A substitutional In impurity at the Al site (site 2 of 3) in Ru8CuAl7 [I4/mmm] (substitution level 1/14) was studied in r2SCAN meta-GGA, where its substitution energy equals 2.1 eV.